Calculated properties

formula	space group	case	method	remark	result
Ga DB backed by three N atoms near the interface of SiO₂ with the polar faces of GaN	-	0.7 Å into the GaN from interface 1, the Ga face, (0001), of GaN against SiO2, total charge 0, reaction: Ga-H + H2O → Ga-OH + H2	r²SCAN	one path at one site in one model; an end point may not be fully relaxed; not checked against measurements	initial-state energy EIS referenced to the isolated neutral passivated dangling bond and H₂O(g) -1.80 eV
protonolysis reaction NbCl₅ + (CH₃)₃CNH₂ → Nb((CH₃)₃CNH)Cl₄ + HCl in the gas phase	-	-	PW6B95-D3(BJ)//ωB97X-D3(BJ)	the same calculation in ωB97M-V missed its lab check on transition metals' reaction enthalpies	molar reaction enthalpy ΔrH at T = 298 K 9.6 kJ/mol
polar orthorhombic (Pca21) ZrO2	-	(111) film at -3% biaxial strain, single domain, axis 1 the long one and 3 along the polarization as counted from fluorite	DFT-LDA	not checked against measurements	e33 -2.99 C/m2; e31 -0.93 C/m2; e32 -2.18 C/m2; e15 -0.10 C/m2; e24 0.82 C/m2
the gas-phase dissociation RuMe → Ru + CH3	-	-	CCSD(T)//ωB97X-D3(BJ)	not checked against measurements; an atom's spin-orbit lowering may be too small	0 K bond dissociation energy 2.23 eV
CO on Ir(111) bearing a (2×2) quarter layer of O at fcc sites	-	adsorbed as the whole molecule, 0.98 per square nanometre	vdW-DF2	-	shortest bond from adsorbate C to surface Ir 1.88 angstrom
amorphous InGaZnO4 of low density (5.53 g/cm³)	-	Ga atom (bonded to 4 O at 1.84 to 1.88 Å), defect-free, quenched sample 4	r²SCAN	such values missed their lab check; a learned potential made the glass	⁷¹Ga QCC (C_Q) -13.0 MHz; quadrupolar asymmetry parameter ηQ 0.54
Mo₃Al₈	C2/m, no. 12	substitutional Cl (Cl_Mo) in the off-centre configuration, Mo at 4i, cell angle β = 101°	r2SCAN + defect scattering theory	not checked against measurements; only the initial slope, as a whole at.% may add far less; may not be converged with the cell's size	isotropic average of the dilute-limit defect resistivity per at.% 11900 μΩ cm per at.%; specific residual resistivity along the a axis (dilute limit) 9240 μΩ cm per at.%; residual resistivity increase per at.% of defects along [010], dilute limit 16600 μΩ cm per at.%; residual resistivity increase per at.% of defects along [001], dilute limit 10200 μΩ cm per at.%
H/Si(111) at a coverage of one H on every top-layer Si atom	-	etch step (*Si)3Si• + HCl(g) → (*Si)3SiCl + H(g) (the dangling bond taking Cl from HCl), A_cell = 1.15 nm²	transition-state theory on RPBE//r2SCAN+rVV10	r2SCAN+rVV10 missed its lab check on barriers; semilocal DFT tends to lower or remove radicals' barriers	log10 reaction rate (s⁻¹ per free site, from gas, 1 Torr, 25 °C) -8.8; log10 reaction rate (s⁻¹ per free site, from gas, 1 Torr, 250 °C) -3.4; log10 reaction rate (s⁻¹ per free site, from gas, 1 Torr, 600 °C) -0.3
dissociation of adsorbed Ir(C₂H₄) into adsorbed Ir and adsorbed C₂H₄ on the mixed Al/Ir-terminated IrAl(110) surface	-	-	rev-vdW-DF2	this method puts whole depositions too far uphill	surface reaction energy ΔE, each adsorbate in its own cell 0.43 eV
Cl/NH-terminated β-Si₃N₄(0001) (6.0 Cl nm⁻², 6.0 NH nm⁻²)	-	reaction Cl* + aniline → NHPh* + HCl, in-plane cell area 1.50 nm², pressure of the gas 10 Pa	transition-state theory on ωB97M-V//r2SCAN+rVV10	r2SCAN+rVV10 missed its lab check on sticking probabilities	Arrhenius Ea of the reaction from the adsorbed state at 250 °C 1.76 eV; log10 of the rate constant from the adsorbed state in s⁻¹ at 250 °C -6.4; log kb (base 10, backward reaction, s⁻¹) at 250 °C -2.9; log10 of the reaction probability per impingement at T = 250 °C -19.4
gas-phase dissociation In(allyl)Me⁻ → InMe + allyl⁻	-	-	ωB97M-V//ωB97X-D3(BJ)	not checked against measurements; a structure keeps a stray imaginary mode	ΔE_diss(0 K) 1.63 eV
EtNH2 adsorbed on TiN(111), with a full layer of NH in the places of the next N	-	adsorbed as the whole molecule, 1.08 per square nanometre	r2SCAN+rVV10	not checked against measurements; an idealized termination	binding energy to the surface (negative if bound) -0.40 eV